Computed values

LAK predicts that CdZn2SeTe2 (P2) (remark: doubtful) has a direction-averaged hole mass m_h (harmonic mean) of 0.353 m0.
r2SCAN predicts that LaNbSe4 (P2/c) (remark: doubtful) has a direction-averaged hole mass m_h (harmonic mean) of 0.438 m0.
PBEsol predicts that ScInAl2N4 (P-4m2) has a direction-averaged hole mass m_h (harmonic mean) of 0.997 m0, a polycrystalline shear modulus in the Voigt-Reuss-Hill approximation of 68.08 GPa, a Hill-averaged Young's modulus of 179.9 GPa, a C11 of 299.6 GPa and a C12 of 64.09 GPa.
PBEsol gives PbZn3S4 (I-42m) a direction-averaged hole mass m_h (harmonic mean) of 0.973 m0, a polycrystalline shear modulus in the Voigt-Reuss-Hill approximation of 6.59 GPa, a Hill-averaged Young's modulus of 19.11 GPa, a C11 of 84.32 GPa, a C12 of 56.38 GPa and a C13 of 56.27 GPa.
PBEsol gives CaCdBr2 (R-3m) a direction-averaged hole mass m_h (harmonic mean) of 0.811 m0, a polycrystalline shear modulus in the Voigt-Reuss-Hill approximation of 4.10 GPa, a Hill-averaged Young's modulus of 10.41 GPa, a C11 of 23.07 GPa and a C12 of 5.13 GPa.
SG4 predicts that NaAg3Br3I (P4/mmm) has a direction-averaged hole mass m_h (harmonic mean) of 0.399 m0, a polycrystalline shear modulus in the Voigt-Reuss-Hill approximation of 10.95 GPa, a Hill-averaged Young's modulus of 30.08 GPa, a largest normal-mode wavenumber at the simulation cell's Brillouin-zone center of 202.6 cm-1, a Voigt-Reuss-Hill Poisson ratio ν_VRH of 0.373 and a longitudinal sound speed in the polycrystalline material of 2.998 km s⁻¹.
mBEEF predicts that ordered IrBiTe0.25Se0.75 (R3) has a direction-averaged hole mass m_h (harmonic mean) of 0.296 m0.
r2SCAN+rVV10 predicts that Ba2GaO3Cl (P4/nmm) has a direction-averaged hole mass m_h (harmonic mean) of 1.687 m0.
mTASK gives ZrGeO4 (Cmmm) a direction-averaged hole mass m_h (harmonic mean) of 1.716 m0.
TASK predicts that ordered MgSe0.2Te0.8 (I-4m2) has a direction-averaged hole mass m_h (harmonic mean) of 0.642 m0.
r2SCAN+rVV10 gives Ca4PbTeSe4 (I4/m) a direction-averaged hole mass m_h (harmonic mean) of 0.192 m0.
PBEsol predicts that BaSrPtO3 (C2/m) has a direction-averaged hole mass m_h (harmonic mean) of 1.506 m0, a polycrystalline shear modulus in the Voigt-Reuss-Hill approximation of 52.01 GPa, a Hill-averaged Young's modulus of 134.2 GPa, a Voigt-Reuss-Hill Poisson ratio ν_VRH of 0.290, a longitudinal sound speed in the polycrystalline material of 4.669 km s⁻¹ and a transverse sound velocity v_t of the polycrystalline aggregate of 2.537 km s⁻¹.
PBEsol predicts that NaLiSrBr4 (Cm) (remark: doubtful) has a direction-averaged hole mass m_h (harmonic mean) of 1.713 m0.
N12 gives Zn4SeS2Te (Cm) a direction-averaged hole mass m_h (harmonic mean) of 0.318 m0 and a mixing enthalpy with respect to Cm Zn4S3Te and Cm Zn4Se3Te of 8.951 meV/atom.
r2SCAN predicts that ordered Mg0.25Hg0.125Zn0.625Se (P3m1) has a direction-averaged hole mass m_h (harmonic mean) of 0.402 m0.
MN15-L predicts that Cs3SO4Cl (P-43m) (remark: doubtful) has a direction-averaged hole mass m_h (harmonic mean) of 6.082 m0.
PBEsol gives ZrPtO4 (I41md) a direction-averaged hole mass m_h (harmonic mean) of 1.498 m0, a polycrystalline shear modulus in the Voigt-Reuss-Hill approximation of 74.45 GPa, a Hill-averaged Young's modulus of 201.4 GPa, a C11 of 428.3 GPa and a C12 of 26.69 GPa.
optB88-vdW predicts that BiSbTe2I2 (Pm) has a direction-averaged hole mass m_h (harmonic mean) of 0.664 m0, a polycrystalline shear modulus in the Voigt-Reuss-Hill approximation of 11.52 GPa, a Hill-averaged Young's modulus of 29.19 GPa and a Voigt-Reuss-Hill Poisson ratio ν_VRH of 0.267.
SCAN+rVV10 gives MgZn2S2Se (Imm2) a direction-averaged hole mass m_h (harmonic mean) of 0.493 m0.
rVV10 gives VNO2F6 (Cmmm) (remark: doubtful) a direction-averaged hole mass m_h (harmonic mean) of 5.614 m0.
LDA gives Cs2AgBiBr6 double perovskite (at a pressure of 2 GPa) a direction-averaged hole mass m_h (harmonic mean) of 0.321 m0.
AK13 predicts that Cs4Au2BiSb (Amm2) (remark: doubtful) has a direction-averaged hole mass m_h (harmonic mean) of 2.251 m0.
HSE06 gives WHfTiO6 (P1) (remark: doubtful) a direction-averaged hole mass m_h (harmonic mean) of 3.366 m0.
r2SCAN gives ordered Ga0.5Al0.5BN2 (Pm) a direction-averaged hole mass m_h (harmonic mean) of 0.745 m0, a polycrystalline shear modulus in the Voigt-Reuss-Hill approximation of 181.4 GPa, a Hill-averaged Young's modulus of 444.8 GPa, a Voigt-Reuss-Hill Poisson ratio ν_VRH of 0.226 and a Vickers hardness predicted by an empirical model of 27.40 GPa.
HLE16 predicts that ordered Cs0.75Rb1.25Se (Pm) (remark: doubtful) has a direction-averaged hole mass m_h (harmonic mean) of 3.128 m0.
r2SCAN gives NaBiF4 (I41/amd) a direction-averaged hole mass m_h (harmonic mean) of 3.546 m0.
r2SCAN+D3(BJ) gives ordered In0.125Ga0.875Se0.75S0.25 (P3m1) a direction-averaged hole mass m_h (harmonic mean) of 0.364 m0.
vdW-DF3-opt1 predicts that YIn2ScO6 (P1) (remark: doubtful) has a direction-averaged hole mass m_h (harmonic mean) of 3.278 m0.
PBEsol predicts that HgHfCl6 (R-3) has a direction-averaged hole mass m_h (harmonic mean) of 2.180 m0, a polycrystalline shear modulus in the Voigt-Reuss-Hill approximation of 10.18 GPa, a Hill-averaged Young's modulus of 26.40 GPa, a C11 of 32.30 GPa and a C12 of 12.10 GPa.
r2SCAN predicts that Cd2HgZn3Te6 (P3m1) has a direction-averaged hole mass m_h (harmonic mean) of 0.223 m0.
rVV10 predicts that Cu2SbPS8 (C2) has a direction-averaged hole mass m_h (harmonic mean) of 1.262 m0, a polycrystalline shear modulus in the Voigt-Reuss-Hill approximation of 7.20 GPa, a Hill-averaged Young's modulus of 19.29 GPa, a largest normal-mode wavenumber at the simulation cell's Brillouin-zone center of 558.6 cm-1, a mixing enthalpy with respect to P-1 CuPS4 and P-1 CuSbS4 of -1.539 meV/atom and a Voigt-Reuss-Hill Poisson ratio ν_VRH of 0.340.
r2SCAN predicts that SrThF6 (Fm-3m) (remark: doubtful) has a direction-averaged hole mass m_h (harmonic mean) of 1.943 m0.